First-principles data

compound	space group	system	theory	remark	result
TiWAs4(0 0 1)	#12	slab: large	BEEF-vdW, on RPBE's structures	-	energy of adsorption Ead of hydrogen at the BEEF-vdW level 0.22 eV; E_ads of CO (BEEF-vdW) -0.74 eV; ΔE_H* − ΔE_CO* (BEEF-vdW) 0.96 eV
CoGeAs(1 0 0)	#14	-	BEEF-vdW, on RPBE's structures	-	energy of adsorption Ead of hydrogen at the BEEF-vdW level -0.10 eV; energy of adsorption Ead of sulfur at the BEEF-vdW level -0.96 eV; ΔE_H* − ΔE_S* from BEEF-vdW 0.87 eV
Cu3SbTe4(1 0 2)	#121	slab: large	BEEF-vdW, on RPBE's structures	-	energy of adsorption Ead of hydrogen at the BEEF-vdW level 0.06 eV; E_ads of CO (BEEF-vdW) -0.59 eV; ΔE_H* − ΔE_CO* (BEEF-vdW) 0.65 eV
Nb14O17(0 1 0)	#65	slab: large	BEEF-vdW, on RPBE's structures	-	energy of adsorption Ead of hydrogen at the BEEF-vdW level 0.21 eV
Nb10O23	C2/m	(001) surface, slab: large	BEEF-vdW, on RPBE's structures	-	energy of adsorption Ead of hydrogen at the BEEF-vdW level 0.79 eV
Hf5ZrS8(1 1 -1)	#8	slab: large	BEEF-vdW, on RPBE's structures	-	energy of adsorption Ead of hydrogen at the BEEF-vdW level -0.16 eV
Ti9C4O2(10-14)	#165	-	BEEF-vdW, on RPBE's structures	-	energy of adsorption Ead of hydrogen at the BEEF-vdW level -1.05 eV
Ti8Ta4PtAu11C8(0001)	#166	slab: large	BEEF-vdW, on RPBE's structures	-	energy of adsorption Ead of hydrogen at the BEEF-vdW level -0.22 eV; E_ads of OH (BEEF-vdW) 0.62 eV; ΔE_H* − ΔE_OH* (BEEF-vdW) -0.84 eV
Co3IrGe6Te2(0 0 1)	#1	slab: large	BEEF-vdW, on RPBE's structures	-	energy of adsorption Ead of hydrogen at the BEEF-vdW level -0.12 eV; energy of adsorption Ead of sulfur at the BEEF-vdW level -0.11 eV; ΔE_H* − ΔE_S* from BEEF-vdW -0.01 eV
Nb2GaSi3(1 3 0)	#5	slab: large	BEEF-vdW, on RPBE's structures	-	energy of adsorption Ead of hydrogen at the BEEF-vdW level -0.28 eV
Pt18Te17(0 0 1)	#8	slab: large	BEEF-vdW, on RPBE's structures	-	energy of adsorption Ead of hydrogen at the BEEF-vdW level 0.00 eV; E_ads of OOH (BEEF-vdW) 3.60 eV; ΔE_H* − ΔE_OOH* (BEEF-vdW) -3.59 eV
ScTa2C3	Immm	(010) surface, slab: large	BEEF-vdW, on RPBE's structures	-	energy of adsorption Ead of hydrogen at the BEEF-vdW level -0.19 eV
Co2Ge3Te	P21/c	(100) surface, slab: large	BEEF-vdW, on RPBE's structures	-	energy of adsorption Ead of hydrogen at the BEEF-vdW level -0.02 eV; energy of adsorption Ead of sulfur at the BEEF-vdW level -0.09 eV; ΔE_H* − ΔE_S* from BEEF-vdW 0.07 eV
HfGeAs(0 0 1)	#129	slab: large	BEEF-vdW, on RPBE's structures	-	energy of adsorption Ead of hydrogen at the BEEF-vdW level -0.20 eV
Pd5GaAs(1 1 2)	#123	slab: large	BEEF-vdW, on RPBE's structures	-	energy of adsorption Ead of hydrogen at the BEEF-vdW level -0.37 eV; energy of adsorption Ead of oxygen at the BEEF-vdW level 0.95 eV; ΔE_H* − ΔE_O* from BEEF-vdW -1.32 eV
Ti5C4N(3 1 0)	#87	slab: large	BEEF-vdW, on RPBE's structures	-	energy of adsorption Ead of hydrogen at the BEEF-vdW level -0.24 eV
YAg2SnTe4(01-18)	#166	slab: large	BEEF-vdW, on RPBE's structures	-	energy of adsorption Ead of hydrogen at the BEEF-vdW level 0.29 eV; E_ads of CO (BEEF-vdW) -0.54 eV; ΔE_H* − ΔE_CO* (BEEF-vdW) 0.82 eV
Zr3TiC2N2(01-18)	#166	slab: large	BEEF-vdW, on RPBE's structures	-	energy of adsorption Ead of hydrogen at the BEEF-vdW level -0.04 eV; energy of adsorption Ead of nitrogen at the BEEF-vdW level -0.45 eV; ΔE_H* − ΔE_N* from BEEF-vdW 0.40 eV
TiAl2Si(1 1 2)	#139	slab: large	BEEF-vdW, on RPBE's structures	-	energy of adsorption Ead of hydrogen at the BEEF-vdW level -0.09 eV; energy of adsorption Ead of nitrogen at the BEEF-vdW level -0.96 eV; ΔE_H* − ΔE_N* from BEEF-vdW 0.87 eV
Zr4Ru3Ag2	I4/mmm	(001) surface, slab: large	BEEF-vdW, on RPBE's structures	-	energy of adsorption Ead of hydrogen at the BEEF-vdW level 0.09 eV; E_ads of CO (BEEF-vdW) -0.21 eV; ΔE_H* − ΔE_CO* (BEEF-vdW) 0.30 eV
Mg3Ni2	P42/mnm	(101) surface	BEEF-vdW, on RPBE's structures	-	energy of adsorption Ead of hydrogen at the BEEF-vdW level -0.44 eV
L12 Mn3Ge(1 1 1)	#221	-	BEEF-vdW, on RPBE's structures	relaxed again into space group P4mm	energy of adsorption Ead of hydrogen at the BEEF-vdW level -0.68 eV; energy of adsorption Ead of nitrogen at the BEEF-vdW level -0.98 eV; ΔE_H* − ΔE_N* from BEEF-vdW 0.30 eV
rocksalt HfN(1 1 0)	-	slab: large	BEEF-vdW, on RPBE's structures	-	energy of adsorption Ead of hydrogen at the BEEF-vdW level -1.25 eV; energy of adsorption Ead of nitrogen at the BEEF-vdW level -1.75 eV; ΔE_H* − ΔE_N* from BEEF-vdW 0.50 eV
C40 NbSi2(0001)	#180	slab: large	BEEF-vdW, on RPBE's structures	-	energy of adsorption Ead of hydrogen at the BEEF-vdW level -0.24 eV